Simulation summary

- α-Al2O3(0001), hydroxylated, 15.3 bridging OH groups/nm², reaction O-AlMe2* + H2O2 → O-AlMe(OMe)* + H2O (oxidant's insertion; following O-H* + AlMe3 → O-AlMe2* + CH4; the grafted Al is bonded to one O and one OH of the surface), lateral cell area of 1.37 nm²: transition-state theory on HSE06-D3(BJ)//r²SCAN+rVV10 (remark: not checked against measurements) common logarithm of the barrier-crossing frequency per free site, in s⁻¹, from the gas at 1 Torr and 100 °C 0.8, common logarithm of the barrier-crossing frequency per free site, in s⁻¹, from the gas at 1 Torr and 200 °C 0.9, common logarithm of the barrier-crossing frequency per free site, in s⁻¹, from the gas at 1 Torr and 300 °C 1.0, common logarithm of the barrier-crossing frequency per free site, in s⁻¹, from the gas at 1 Torr and 400 °C 1.1, base-10 logarithm of the rate constant (s⁻¹) at 100 °C, with the adsorbed state as the initial state 4.8, base-10 logarithm of the rate constant (s⁻¹) at 200 °C, with the adsorbed state as the initial state 6.7
- clean rutile TiO2(110) surface, etch step Cl2(g) → Cl (on 1 O) + Cl (on 1 Ti) (Cl2 breaking its Cl-Cl bond), A = 1.15 nm² per surface cell: transition-state theory on HSE06-D3(BJ)//r²SCAN+rVV10 (remark: not checked against measurements; sensitive to the slab's thickness) log10 of the gas-surface reaction rate per open site in s⁻¹ at 1 Torr and 25 °C, gas phase as the initial state -3.0, log10 of the gas-surface reaction rate per open site in s⁻¹ at 1 Torr and 250 °C, gas phase as the initial state -1.0, log10 of the gas-surface reaction rate per open site in s⁻¹ at 1 Torr and 600 °C, gas phase as the initial state 0.3, base-10 logarithm of the forward rate constant in s⁻¹ at 25 °C, with the adsorbed state as the initial state -2.5, base-10 logarithm of the forward rate constant in s⁻¹ at 250 °C, with the adsorbed state as the initial state 3.5, base-10 logarithm of the forward rate constant in s⁻¹ at 600 °C, with the adsorbed state as the initial state 6.8
- alpha-cristobalite SiO2 (101) surface bearing 4.9 F per square nanometre, ligand transfer F* + SiCl3(CH3) → Cl* + SiFCl2(CH3), which hands Cl to a top Si atom (originally bonded to 3 O and 1 F), A = 1.63 nm² per surface cell: transition-state theory on r²SCAN+rVV10 (remark: this method missed its lab check on barriers) log10 of the gas-surface reaction rate per open site in s⁻¹ at 1 Torr and 150 °C, gas phase as the initial state -20.3, log10 of the gas-surface reaction rate per open site in s⁻¹ at 1 Torr and 250 °C, gas phase as the initial state -16.3, log10 of the gas-surface reaction rate per open site in s⁻¹ at 1 Torr and 350 °C, gas phase as the initial state -13.6, base-10 logarithm of the forward rate constant in s⁻¹ at 150 °C, with the adsorbed state as the initial state -12.9, base-10 logarithm of the forward rate constant in s⁻¹ at 250 °C, with the adsorbed state as the initial state -8.2, base-10 logarithm of the forward rate constant in s⁻¹ at 350 °C, with the adsorbed state as the initial state -5.1
- clean In0.5Ga0.5P (110), reaction AsH3(g) → AsH2* + H* (dissociative adsorption; AsH2 goes to the Ga atom and H to the P atom) at two bonded surface atoms (bare Ga and bare P), lateral cell area of 1.36 nm²: transition-state theory on ωB97M-V//r²SCAN+rVV10 (remark: r2SCAN+rVV10 missed its lab check on barriers; one random arrangement of the alloy) common logarithm of the barrier-crossing frequency per free site, in s⁻¹, from the gas at 1 Torr and 400 °C -2.9, common logarithm of the barrier-crossing frequency per free site, in s⁻¹, from the gas at 1 Torr and 550 °C -1.8, common logarithm of the barrier-crossing frequency per free site, in s⁻¹, from the gas at 1 Torr and 700 °C -1.1, base-10 logarithm of the rate constant (s⁻¹) at 400 °C, with the adsorbed state as the initial state 2.8, base-10 logarithm of the rate constant (s⁻¹) at 550 °C, with the adsorbed state as the initial state 4.5, base-10 logarithm of the rate constant (s⁻¹) at 700 °C, with the adsorbed state as the initial state 5.8
- otherwise H-covered Si(001)-2×1 with unrebonded SB steps, reaction SiH4(g) → SiH3* + H* (dissociative adsorption) at two neighbouring atoms of a step's edge (bare Si and bare Si), 4.73 nm² cell: transition-state theory on r²SCAN+rVV10 (remark: this method missed its lab check on barriers; a spin crossing wasn't calculated) common logarithm of the barrier-crossing frequency per free site, in s⁻¹, from the gas at 1 Torr and 400 °C 2.6, common logarithm of the barrier-crossing frequency per free site, in s⁻¹, from the gas at 1 Torr and 600 °C 2.6, common logarithm of the barrier-crossing frequency per free site, in s⁻¹, from the gas at 1 Torr and 800 °C 2.7, common logarithm of the barrier-crossing frequency per free site, in s⁻¹, from the gas at 1 Torr and 1000 °C 2.8, base-10 logarithm of the rate constant (s⁻¹) at 400 °C, with the adsorbed state as the initial state 9.8
- fluorinated β-Ga2O3(010) with 11.6×10¹⁴ F/cm², ligand transfer F* + SiCl4 → Cl* + SiFCl3, which hands Cl to a top Ga atom (originally bonded to 3 F and 2 O; already with 2 Cl in place of as many F), A = 1.37 nm² per surface cell: transition-state theory on ωB97M-V//r²SCAN+rVV10 (remark: r2SCAN+rVV10 missed its lab check on barriers; the surface is metastable, as it has a lower form) log10 of the gas-surface reaction rate per open site in s⁻¹ at 1 Torr and 150 °C, gas phase as the initial state -17.9, log10 of the gas-surface reaction rate per open site in s⁻¹ at 1 Torr and 250 °C, gas phase as the initial state -14.2, log10 of the gas-surface reaction rate per open site in s⁻¹ at 1 Torr and 350 °C, gas phase as the initial state -11.7, base-10 logarithm of the forward rate constant in s⁻¹ at 150 °C, with the adsorbed state as the initial state -14.1, base-10 logarithm of the forward rate constant in s⁻¹ at 250 °C, with the adsorbed state as the initial state -9.0, base-10 logarithm of the forward rate constant in s⁻¹ at 350 °C, with the adsorbed state as the initial state -5.6
- 2×1-reconstructed Si(001) with rebonded SB steps, otherwise H-terminated, reaction SiH2Cl2(g) → SiH2Cl* + Cl* (dissociative adsorption; SiH2Cl goes to the Ge atom and Cl to the Si atom) at two neighbouring rebonded atoms at a step's foot (bare Si and bare Ge), lateral cell area of 4.73 nm²: transition-state theory on r²SCAN+rVV10 (remark: this method missed its lab check on barriers; a barrierless path may exist) common logarithm of the barrier-crossing frequency per free site, in s⁻¹, from the gas at 1 Torr and 400 °C 3.5, common logarithm of the barrier-crossing frequency per free site, in s⁻¹, from the gas at 1 Torr and 600 °C 3.1, common logarithm of the barrier-crossing frequency per free site, in s⁻¹, from the gas at 1 Torr and 800 °C 2.9, common logarithm of the barrier-crossing frequency per free site, in s⁻¹, from the gas at 1 Torr and 1000 °C 2.7, base-10 logarithm of the rate constant (s⁻¹) at 400 °C, with the adsorbed state as the initial state 11.5, base-10 logarithm of the rate constant (s⁻¹) at 600 °C, with the adsorbed state as the initial state 11.6
- adsorbate-free α-MoO3(010), ligand transfer O* + SF4 → O-SF3* + F*, which hands F to a top Mo atom (originally bonded to 6 O), A = 1.29 nm² per surface cell: transition-state theory on ωB97M-V//r²SCAN+rVV10 (remark: not checked against measurements; a lower path may exist; the slab may be too thin) log10 of the gas-surface reaction rate per open site in s⁻¹ at 1 Torr and 150 °C, gas phase as the initial state -7.7, log10 of the gas-surface reaction rate per open site in s⁻¹ at 1 Torr and 250 °C, gas phase as the initial state -6.1, log10 of the gas-surface reaction rate per open site in s⁻¹ at 1 Torr and 350 °C, gas phase as the initial state -5.0, base-10 logarithm of the forward rate constant in s⁻¹ at 150 °C, with the adsorbed state as the initial state 0.0, base-10 logarithm of the forward rate constant in s⁻¹ at 250 °C, with the adsorbed state as the initial state 2.1, base-10 logarithm of the forward rate constant in s⁻¹ at 350 °C, with the adsorbed state as the initial state 3.6